Computed values

With HISS, we obtain for tetragonal Nb5WCo4 (P4/mmm, No. 123) (uniaxial strain ∥ [001]: +1.5%) a calculated band-gap energy of 0.00 eV.
Calculations on MgTe (I-4m2) (on the lattice of MnTe) with HSE12s yield a calculated band-gap energy of 3.36 eV. Measurements on unstrained MgTe (phase not stated) find a band gap of 3.49 eV.
Calculations on tetragonal MoCo2 (I41/amd, No. 141) (at the lattice parameters of TaCo2) with DFT (PBEsol) yield a calculated band-gap energy of 0.00 eV.
With LAK, we obtain for Pt2Si (P-62m) a calculated band-gap energy of 0.00 eV.
With HSE06 hybrid DFT, we obtain for tetragonal Ba4As2O (I4mm, No. 107) a calculated band-gap energy of 1.22 eV.
Calculations on monoclinic SrCa2Te3 (C2/m, No. 12) (C2/m site ordering) with B1WC yield a calculated band-gap energy of 2.43 eV.
With PBEsol+DMFT, we obtain for MnPSe4 (C2/m) a calculated band-gap energy of 0.00 eV.
Calculations on CuMn2InS4 (I-42m) with r²SCAN+rVV10 yield a calculated band-gap energy of 1.53 eV.
With r2SCAN meta-GGA, we obtain for monoclinic NbCr2MnO8 (Cm, No. 8) a calculated band-gap energy of 0.00 eV.
With r2SCAN meta-GGA, we obtain for monoclinic AgGa3AsPSe2 (P2, No. 3) (Pmm2 site ordering) a calculated band-gap energy of 0.69 eV.
Calculations on orthorhombic K2LiAs (Cmcm, No. 63) with B3LYP yield a calculated band-gap energy of 1.78 eV.
With r2SCAN meta-GGA, we obtain for hexagonal CaMgPH (P63mc, No. 186) a calculated band-gap energy of 1.61 eV.
Calculations on rhombohedral Y3MoO6 (R-3, No. 148) (+3% isotropic strain within the (10-10) plane) with TM (remark: doubtful: the gap is so narrow that the bands may be crossed or inverted) yield a calculated band-gap energy of 0.03 eV.
With WC, we obtain for ZnAl2SnN4 (Cm) a calculated band-gap energy of 1.48 eV.
With PBEsol+DMFT, we obtain for α-V2O5 (Pmmn) (+2.25% shear strain between [010] and [001]) a calculated band-gap energy of 2.60 eV. As measured, unstrained V2O5 (Pmmn) has a band gap of 2.3 eV.
Calculations on trigonal K2AgF3 (P-3m1, No. 164) with PBEsol0 yield a calculated band-gap energy of 4.70 eV.
With HSE06+D3, we obtain for cubic CS2 (carbon bisulfide) (Pa-3, No. 205) (external pressure of 2 GPa) a calculated band-gap energy of 3.91 eV.
Calculations on orthorhombic C26H18N4Ni (Cmc21, No. 36) (external pressure of 1.5 GPa) with DFT-LDA yield a calculated band-gap energy of 1.15 eV.
With MGGAC, we obtain for monoclinic disilver carbonate (uniaxial strain ∥ [001]: -1%) a calculated band-gap energy of 0.98 eV. Measurements on unstrained Ag2CO3 (monoclinic, P21/m) find a band gap of 2.5 eV.
Calculations on tetragonal Na2LiSbS4 (I-4, No. 82) with TASK yield a calculated band-gap energy of 3.01 eV.
With HLE17, we obtain for tetragonal AlHf2NbO8 (I-4m2, No. 119) a calculated band-gap energy of 2.54 eV.
With B1WC, we obtain for monoclinic Na4MgSi2Se6 (C2, No. 5) (uniaxial strain ∥ [100]: -2%) a calculated band-gap energy of 3.75 eV. Experimentally, unstrained Na4MgSi2Se6 (monoclinic, C2) has a band gap of 2.85 eV.
Calculations on monoclinic C3H9ClGe (P21/m, No. 11) (external pressure of 4 GPa) with rVV10 yield a calculated band-gap energy of 4.95 eV.
With SOGGA11-X, we obtain for monoclinic Pd4Te3SeBr8 (Cm, No. 8) a calculated band-gap energy of 2.27 eV.
Calculations on La2FeCoO6 (R-3) (-2.25% uniaxial strain along [0001], other dimensions held) with SCAN yield a calculated band-gap energy of 1.13 eV.
Calculations on CuMo8 (I4/mmm) (+1.5% uniaxial strain along [110], other dimensions held) with HSE06 hybrid DFT yield a calculated band-gap energy of 0.00 eV.
With HSE06 hybrid DFT, we obtain for orthorhombic Ca2HfZr3Ir4 (C222, No. 21) a calculated band-gap energy of 0.00 eV.
With PBEsol+D3(BJ), we obtain for orthorhombic In5GaP4Sb2 (Pmm2, No. 25) (+0.8% isotropic strain within the (010) plane) a calculated band-gap energy of 0.00 eV.
With HSE06+D3, we obtain for rhombohedral HfTeHI (R3m, No. 160) ([1-100], [0001] shear strain component = +4.5%) a calculated band-gap energy of 2.02 eV.
Calculations on orthorhombic Ca4TeSF4 (Cmmm, No. 65) (uniaxial strain ∥ [010]: +2.4%) with r2SCAN meta-GGA yield a calculated band-gap energy of 2.84 eV.
Calculations on Ag2GaBSe4 (I-42m) with HSE06 hybrid DFT yield a calculated band-gap energy of 0.96 eV.
With r2SCAN meta-GGA, we obtain for simple cubic elemental silicon (relaxed from Pm-3m) a calculated band-gap energy of 0.00 eV. Experimentally, Si (phase not stated) has a band gap of 1.1 eV (indirect, bulk).